AlAs (F-43m) with Se on 1.56% of the As sites (3.4×10²⁰ cm⁻³), periodic array of neutral dopants, at the undoped r2SCAN lattice, no spin-orbit coupling by HSE06 on r2SCAN geometries (remark: not checked against measurements) => Fermi level above the conduction band edge 0.222 eV
bare (110) face of InP, surface In atom (bonded to 3 P, and to O of the adsorbate; 0.2 Å below the adsorbate-free surface's top heavy atom) beside the adsorbed product of the step H2O → OH* + H* (H2O dissociates at a bond to H), adsorption density 0.68 nm⁻² by PBEsol ΔSCF on r2SCAN+rVV10 geometries (remark: its lab check passed, but had no case like this; its calibration, in a metal, may not carry over; the product may have lower forms) => core-level In 3d5/2 binding energy (from the vacuum level of the adsorbate-free surface, calibrated to one measured line) 448.82 eV
gas-phase reaction Hf(CH3O)(MeCp)2(CH3) + cyclo[OSiH2OSiH2OSiH2] → Hf(OSiH2OSiH2OSiH2(cyclo[C(CH3)CHCHCHCH]))(CH3O)(MeCp)(CH3), second reactant: a molecular model of a siloxane ring of three Si; surface modeled: silica by ωB97X-D3(BJ) => reaction entropy at 298 K and 1 bar -150.1 J/(mol K), zero-point contribution to the reaction enthalpy -3.0 kJ/mol
amorphous InGaZnO_x (In/Ga/Zn molar ratio 1/2/1), O atom (bonded to 2 In and 2 Zn; 2.72 Å from the defect) at an O vacancy (charge 0; the missing O was bonded to 1 In, 1 Ga and 1 Zn; nearest metals In at 1.3 Å, Ga at 1.7 Å, Zn at 3.2 Å, In at 3.4 Å and Zn at 3.5 Å) by LAK on r2SCAN geometries (remark: such values missed their lab check; a learned potential made the glass; includes a lasting rearrangement of the glass; the sign means little, as η is near 1) => quadrupole coupling C_Q of ¹⁷O 3.34 MHz
pristine monoclinic HfO2(001), surface Hf atom (bonded to 6 O, and to F of the adsorbate; 1.1 Å below the adsorbate-free surface's top heavy atom) beside reacted MoF6 (split into F4Mo (on Hf and O) and 2 × F (on Hf)), adsorption density 0.95 nm⁻² by PBEsol ΔSCF on r2SCAN+rVV10 geometries (remark: its lab check passed, but had no case like this; the surface is metastable, as it has a lower form; other products may be lower; less sure for a transition metal in a compound) => core-level Hf 4f7/2 binding-energy shift (relative to the substrate's own line) 0.00 eV
bare Ir(111), ordered monolayer of the carboxylic acid C13H26O2 (R-COOH → RCOO* + ½ H2, R = dodecyl), 3.93 molecules per nm², 1 per cell by BEEF-vdW on rev-vdW-DF2 geometries (remark: not checked against measurements; a thicker slab probably binds a little more strongly) => reaction energy per molecule (from the uncoated surface and the gas, negative if favourable) -1.17 eV
OH-covered wurtzite ZnO(0001) with 5.6 bridging OH groups per nm², reaction O-InEt2* + H2O → O-InEt(OH)* + C2H6 (co-reactant's ligand exchange; following O-H* + InEt3 → O-InEt2* + C2H6; the grafted In is bonded to one O and one OH of the surface), surface supercell of 1.08 nm² by r2SCAN+rVV10 (remark: the polar slab has an unscreened field; the saddle covers only a later part of the step) => zero-point correction to the activation barrier (from the adsorbed state) -0.13 eV, zero-point correction to the transition-state energy (relative to the separated reactants) 0.01 eV
Si (Fd-3m), interstitial Hf at the 90° Shockley partial, Burgers vector 1/6⟨112⟩, line along ⟨110⟩, glide plane (111), core structure: glide set, with the single-period reconstruction, one defect per 15.4 Å of line by DFT-r2SCAN => distance from Hf to its nearest atom (in the bulk, charge +1) 2.51 Å, Löwdin charge of Hf (in the bulk, charge +1) 0.06 e, Hirshfeld moment of Hf (in the bulk, charge +1) 0.80 μB
hydroxylated m-ZrO2(001) slab with 7.5 bridge-bonded OH per nm² of surface, Cl atom (in AlCl2; bonded to Al) of the adsorbed product of the step O-H* + AlCl3 → O-AlCl2* + HCl, adsorption density 0.93 nm⁻² by PBEsol ΔSCF on r2SCAN+rVV10 geometries (remark: not checked against measurements; the product may have lower forms) => core-level Cl 2p3/2 binding-energy shift (relative to Cl bonded to Al in gaseous AlCl3) -3.02 eV
polar tetragonal (P4mm) PbZr0.5Ti0.5O3(001) slab between the (001) faces of two short-circuited iridium electrodes, 17 cation planes thick, ending in (Zr,Ti)O2, ordered alloy, fcc Ir strained to fit the film, abrupt single-domain model, at the interface that the polarization points away from by r2SCAN+rVV10 (remark: not checked against measurements) => areal density of contacts from the film's O to the electrode's Ir 12.6 per nm², shortest length of contacts from the film's O to the electrode's Ir 2.04 Å, mean length of contacts from the film's O to the electrode's Ir 2.04 Å, areal density of contacts from the film's Zr to the electrode's Ir 12.6 per nm², shortest length of contacts from the film's Zr to the electrode's Ir 2.98 Å, mean length of contacts from the film's Zr to the electrode's Ir 2.98 Å
hexagonal La2O3 with a bare (0001) surface, surface O atom (bonded to O and 3 La; 1.4 Å below the adsorbate-free surface's top heavy atom) beside reacted ClF3 (split into ClF (on La) and 2 × F (on La)), adsorption density 0.83 nm⁻² by r2SCAN on r2SCAN+rVV10 geometries (remark: other products may be lower) => Bader charge of O (ground state) -0.76 e
gas-phase reaction Mo(N(CH3)2)4 + cyclo[NHSiH2NHSiH2] → Mo(cyclo[NSiH2NHSiH2])(N(CH3)2)3 + HN(CH3)2, second reactant: a molecular model of a silazane ring of two Si; surface modeled: silicon nitride by ωB97X-D3(BJ) => Mo-N distance (reacting bond in the first reactant) 1.93 Å, Mo-N Mayer bond order (reacting bond in the first reactant) 0.96, Hirshfeld charge on the Mo in the first reactant 0.64 e
amorphous InGaZnO_x (In/Ga/Zn molar ratio 4/1/1), O atom (bonded to 1 In, 1 Ga and 1 Zn; to 2 In, 1 Ga and 1 Zn without the defect; 1.93 Å from the defect) at an O vacancy with one H 3.2 Å away (charge -1; as H on metal; the missing O was bonded to 2 In, 1 Ga and 1 Zn; the metals nearest to the vacant site are Ga at 1.5 Å, In at 1.9 Å, In at 2.1 Å, Ga at 3.7 Å and In at 3.8 Å) by HSE06 on r2SCAN geometries (remark: such values missed their lab check; a learned potential made the glass; it may ionize in a larger cell; metals trap two of the electrons, and in HSE06 such forms are almost never as stable as charge +1; includes a lasting rearrangement of the glass) => quadrupole coupling C_Q of ¹⁷O 5.90 MHz
the reaction Al(EtCp)Cl2* → Al(EtCp)Cl* + Cl* on Al/Ru-terminated RuAl(110) by RPBE//rev-vdW-DF2 (remark: this method puts whole depositions too far uphill; an adsorbate's ring lies on the surface, and has nearly left its metal) => reaction energy (each species adsorbed separately) 0.12 eV
4H-silicon carbide, S–N complex (S_C–N_i), 4H polytype, charge 0, spin 1/2, on the hexagonal site of C, about C1 symmetry, nucleus: Si with 4 C at 1.88 to 1.89 Å and 1 Si at 2.63 Å, 2.63 Å from the atom with the most spin by DFT-HSE06 (remark: this charge is never the stable one; the isotropic part lacks core polarization) => isotropic ²⁹Si hyperfine coupling a 4.86 MHz, axial ²⁹Si hyperfine coupling b (A∥ = a + 2b) -2.37 MHz
SiO2 on biaxially strained Si0.75Ge0.25(001) (in-plane lattice constant of Si), Si dangling bond (backed by two Si and one Ge, a model of the Pb1 centre) with added S near the interface, depth in Si0.75Ge0.25 = 1.0 Å, relative to interface 1 by TASK (remark: one site in one model; one charge is only metastable; a lower structure may be missing; the passivant also bonds to other atoms; its rebonding leaves an atom further out short of a bond; its depth differs with its charge; the same calculation in HSE06 missed its lab check) => transition level above valence band of Si0.75Ge0.25 (+1/0) -0.24 eV
clean rhodium (111) surface, ordered monolayer of the phosphonic acid C6H2F5O3P (R-PO(OH)2 → RPO3H* + ½ H2, R = pentafluorophenyl) by r2SCAN+rVV10 on rev-vdW-DF2 geometries (remark: this kind of calculation missed its lab check) => packing density with the lowest energy per molecule (out of 2.68, 3.22 and 4.02) 4.02 molecules/nm²
quartz (silicon dioxide) (#154), C–Ge complex (C_Si–Ge_Si), N↑ − N↓ equivalent to 1 μB at q = +1 and 0 μB at q = 0 by DFT-HSE06 => transition level above valence band (+1/0) 0.79 eV, transition level below conduction band (+1/0) 7.03 eV
solid Sr(C5Me5)2(thf)2, molecular crystal in the C2/c structure, primitive cell of 4 formula units by r2SCAN-D4//rev-vdW-DF2 (remark: the same calculation in rev-vdW-DF2 missed its lab check on differences between like compounds) => sublimation enthalpy at 298 K 156.8 kJ/mol
ordered Mg0.5Zn0.5O (#26), Pd substitutional on Zn (Pd_Zn), ordered alloy by r2SCAN with HSE06 band edges => highest stable charge 2 e, lowest stable charge -1 e
dititanium nitride (Ti2N) (#136), Br bound to the N vacancy, Br coordinated by 6 Ti by PBEsol on rescaled r2SCAN geometries (remark: not checked against measurements) => binding energy of interstitial Br to the vacancy (positive if they attract, without zero-point energy) 1.96 eV, binding energy of interstitial Br to the vacancy (positive if they attract, with zero-point energy from r2SCAN) 1.96 eV
reaction of adsorbed H2O with adsorbed Cl to form adsorbed HCl and OH on the Si-terminated (210) surface of HfSi (lattice constants b < c < a) by r2SCAN+rVV10//rev-vdW-DF2 (remark: the same calculation in rev-vdW-DF2 missed its lab check; freeing the products takes more than this barrier; no saddle was found on the path; a reactant or product has no intact minimum) => energy of the proposed path's top above the separately adsorbed reactants 1.29 eV
indium gallium zinc oxide (ZnInGaO4) (#160), Co substitutional on Zn (Co_Zn), ordered structure, charge state +1, 4 unpaired electrons, phonon-carrier scattering neglected, defect concentration 1×10²⁰ cm⁻³, directionally averaged by r2SCAN + T-matrix and Boltzmann transport (remark: this method missed its lab check on dopants that give free carriers; the defect's scattering is probably a little low; leaves out scattering by the defect's spin or reorientation; the change in the bonds probably reaches beyond the atoms calculated; the real, disordered material conducts heat much less well) => lattice thermal conductivity at 200 K 37.8 W/(m K), lattice thermal conductivity at 400 K 15.9 W/(m K), lattice thermal conductivity at 600 K 10.0 W/(m K)
(10-10)-oriented AlN whose outermost Al atoms each carry one OH and whose outermost N atoms each carry one H, surface O atom (bonded to Al, and to Si of the adsorbate; level with the adsorbate-free surface's top heavy atom) beside the adsorbed product of the step O-H* + Si2Cl6 → O-Si(SiCl3)Cl2* + HCl (SiCl3 = trichlorosilyl), adsorption density 1.08 nm⁻² by r2SCAN on r2SCAN+rVV10 geometries (remark: the surface is metastable, as it has a lower form; the product may have lower forms) => Bader charge of O (ground state) -1.62 e, Bader charge of O (with the core hole, counting its charge) -0.92 e
a free-standing (001) film of 6 cation layers cut from polar orthorhombic (Pca21) ZrO2, polar axis c, 1×2 cell, with 2 × (OH⁻ added on the positive face and H⁺ added on the negative face), doped with 1 Ca for Zr and 1 O vacancy per 53 Å² cell, dopants in the outermost cation layer at the polarization's positive face by r2SCAN+rVV10 (remark: this method missed its lab check; the doped film is only metastable; includes a rearrangement of a face with the dopants in the middle) => segregation energy from the film's middle (negative if favorable) -0.482 eV per Ca
nitrogen incorporated in place of oxygen in an amorphous Ga-Zn-O network (Ga-to-Zn ratio of 2 to 1), site-averaged by HSE06 (relaxed in HSE06) (remark: a learned potential made the glass; not checked against measurements, and a related check on crystals missed) => transition level below conduction band (+1/0) 1.50 eV, transition level below conduction band (0/-1) 1.41 eV, transition level above valence band (+1/-1) 1.66 eV, transition level above valence band (+1/0) 1.62 eV, transition level above valence band (0/-1) 1.70 eV
monoclinic gallium(III) oxide, Nb substitutional on Ga (Nb_Ga), charge +1, spin 1/2, on the Ga site with 6 O at a mean 2.00 Å, about Cs symmetry, nucleus: Nb with 6 O at 1.97 to 2.14 Å, part of the defect and with the most spin by DD-PBE0 on HSE06 geometries => net spin on the atom (in its Voronoi cell) 0.788 electrons
non-crystalline In-Ga oxide of metal composition In:Ga = 3:1, Ga atom (bonded to 5 O; 2.61 Å from the defect) at an O vacancy (charge +2; the missing O was bonded to 3 In and 1 Ga; nearest metals In at 2.1 Å, In at 2.2 Å, In at 2.6 Å, Ga at 2.6 Å and In at 3.6 Å) by HSE06 on r2SCAN geometries (remark: such values missed their lab check; a learned potential made the glass) => quadrupole coupling C_Q of ⁷¹Ga -18.2 MHz
Pca2₁ Hf0.5Zr0.5O2 with 3.12% Be on cation sites, compensated by vacancies on 1.56% of O sites, in-plane lattice fixed to the polar phase's (001) plane at 0% biaxial strain, most stable orientation of this phase, one Zr16Hf15BeO63 special quasirandom structure by r2SCAN+rVV10 => effective coordination number of O 3.2, mean bond length of O 2.105 Å
clean anatase TiO2(101), N atom (bonded to 2 C and Si) of intact adsorbed SiH3(NiPr2), adsorption density 0.86 nm⁻² by r2SCAN ΔSCF on r2SCAN+rVV10 geometries (remark: not checked against measurements) => core-level N 1s binding-energy shift (relative to N bonded to 2 C and Si in gaseous SiH3(NiPr2)) -0.13 eV, initial-state part of the N 1s shift (relative to N bonded to 2 C and Si in gaseous SiH3(NiPr2)) 0.93 eV, final-state (screening) part of the N 1s shift (relative to N bonded to 2 C and Si in gaseous SiH3(NiPr2)) -1.06 eV
2H-MoS2 (P63/mmc) with C on 2.08% of the S sites (7.7×10²⁰ cm⁻³), bulk layered crystal, periodic array of neutral dopants, at the undoped r2SCAN+rVV10 lattice, no spin-orbit coupling by r2SCAN on r2SCAN+rVV10 geometries (remark: not checked against measurements) => computed band gap of the undoped host 1.030 eV, computed gap between the doped cell's filled and empty bands (at the sampled k-points) 0.614 eV
bare (110) face of In0.5Ga0.5As, surface As atom (bonded to In, and to 2 O of the adsorbate; 0.5 Å above the adsorbate-free surface's top heavy atom) beside reacted O3 (split into O2 (on As and Ga) and O (on As and Ga)), adsorption density 0.69 nm⁻² by HSE06 ΔSCF on r2SCAN+rVV10 geometries (remark: its lab check passed, but had no case like this; the alloy is an ordered stand-in; other products may be lower) => core-level As 3d5/2 binding-energy shift (relative to the substrate's own line) 2.01 eV